Sr₅Pt₆Ga₆ intermetallic in No. 229; r2SCAN; magnetic moment per atom: 0.00 μB per atom
Zn₆LiIO₄F₁₂(0 1 0) surface in No. 47; band alignment in G0W0 (on r2SCAN's bands) (remark: from the mean of two faces 0.8 eV apart); G0W0 ionization potential: 10.04 eV; one-shot GW electron affinity at the most stable facet: 6.35 eV
PbTlTa₂Hf₄B₈ in No. 156; r2SCAN; average volume per atom: 13.1 A^3/atom
magnesium hafnium titanium nitride Mg₂HfTiN₄ in No. 10; an optimally tuned hybrid (PBE-based); tuned SR EXX fraction: 15.7 %; Wannier spread Ω of the orbital used for tuning: 1.80 Å²
scandium iridium molybdenum oxide Sc₇IrMo₈O₃₂ in No. 12; r2SCAN+U; IR intensity of the strongest mode: 11039 km/mol per formula unit; total IR intensity per unit volume: 160.14 km/mol per Å³; fraction of the total IR intensity in the strongest line: 12 %; maximum zone-center phonon frequency without the nonanalytic correction: 814 cm-1
Ta2NbOs2 in I4/mmm; r2SCAN; magnetic moment per atom: 0.00 μB per atom
Cu₃PS₄ (copper thiophosphate) in No. 121, interstitial hydrogen atom (Hᵢ); r2SCAN+rVV10, against HSE06's band edges; depth of the donor charge transition level from the CBM: 1.17 eV; acceptor charge transition level referenced to the VBM: 0.96 eV; energy separation between the deepest defect level and the nearest band edge: 0.96 eV
Cs8PdI6 in P4/mmm, (113) surface; r2SCAN+rVV10; γ_surf: 0.21 J/m2
Sc₁₆Sr₇TeSe₃₂ in No. 12; HSEsol; density: 4.46 g/cm^3; energy relative to competing phases: 69 meV per atom
Ca2MgTeSe2 in Immm; r2SCAN+rVV10; magnetic moment per atom: 0.00 μB per atom
samarium ruthenium silicide SmRu₂Si₂ in No. 129; r2SCAN (remark: 4f moments left out); magnetic moment per atom: 0.00 μB per atom
ZnSe₂O₅ (zinc diselenite) in No. 60; r2SCAN; formation enthalpy: -1.02 eV/atom [measured: formation enthalpy -888.3 kJ/mol (298 K, approximate, derived from dissolution enthalpy, acid solution calorimetry)]
SnNa₃Ge₂P₃(0 2 1) surface in No. 8; r2SCAN (remark: may be polar); γ_surf: 0.60 J/m2
Nd4SmTbTa2N8 in C2/m; r2SCAN; average volume per atom: 14.4 A^3/atom
Hf₈PdGe₃AsTe₈ in No. 166; r2SCAN; density: 9.04 g/cm^3; cohesive energy Ec: 5.05 eV/atom; total density of states (TDOS) at EF: 0.216 per eV per atom
Sr₂GeO₄ (strontium orthogermanate) in No. 62, element: O, temperature: 1200, vacancies: 2; PET-MAD corrected by r2SCAN, by classical dynamics (remark: from simulated cells that differ widely); O diffusion activation energy Ea (2% of O sites vacant, MD with a DFT-corrected MLIP): 0.98 eV
Fe₂MnGa intermetallic in No. 129; r2SCAN; density: 7.35 g/cm^3; energy relative to competing phases: 180 meV per atom; cohesive energy Ec: 3.81 eV/atom; total density of states (TDOS) at EF: 0.64 per eV per atom
Al₄GaKO₂N₄ in No. 119; r2SCAN+rVV10; density: 3.71 g/cm^3; energy relative to competing phases: 75 meV per atom; cohesive energy Ec: 5.48 eV/atom
KSbTe₂ in No. 166; r2SCAN+rVV10; magnetic moment per atom: 0.00 μB per atom
AgHgTeI in Pmma, interstitial H; the study of a defect (r2SCAN, against HSE06's band edges); defect formation energy at mid-gap under the most favorable growth conditions: 1.70 eV
Si₇B₅C₇ in No. 8; DD-r2SCANH; DD-r²SCANH Eg(min. direct) − Eg(fundamental): 0.11 eV
AlSF in P42/mmc; r2SCAN; magnetic moment per atom: 0.00 μB per atom
titanium nitride Ti₆N₇ in No. 148, interstitial helium atom (Heᵢ); r2SCAN (remark: in a cell of 13 atoms); binding energy (BE) of one additional He atom: -1.07 eV; ΔV_rel(He_i): 2.2 Å³
Y2MgGeO6 in P21/c, (010) surface; DD-RSH-CAM, as a correction to r2SCAN; DD-RSH-CAM ionization potential: 8.63 eV; electron affinity χ calculated with DD-RSH-CAM: 0.57 eV
niobium vanadium sulfide Nb₄VS₄ in No. 12; r2SCAN; formation enthalpy: -1.01 eV/atom
Sc₂P₃N₇ in No. 113; r2SCAN; bulk modulus: 196 GPa
Dy₄O₅S in No. 164; G₀W₀@r2SCAN (remark: 4f levels left out); computed minimum direct gap minus fundamental gap from G0W0, excluding exciton binding: 0.08 eV
barium tin ruthenium oxide Ba₃Sn₂RuO₉ in No. 123, (1 0 2) slab; r2SCAN; WF: 3.91 eV
Cu3Pt3Ru4Ir2O24 in Immm; r2SCAN; bulk modulus: 236 GPa
sodium manganese tungsten oxide NaMnW₂O₈ in No. 2; r2SCAN; maximum on-site magnetic moment: 3.23 μ_B; volume magnetization μ0M: 0.00 T; energy change from FM to the most stable non-FM ordering: -4 meV per magnetic atom
MoNaSeS in No. 2; r2SCAN+rVV10; formation enthalpy: -0.98 eV/atom
Ni₄GeSi₇ in No. 215, dilute-limit P incorporation; PBEsol; enthalpy of dissolution per P atom: 0.05 eV; solution energy of P at the solubility limit: 0.29 eV; relaxation volume of the P solute: -1.8 Å³; heat of solution at saturation minus that from the element: 0.24 eV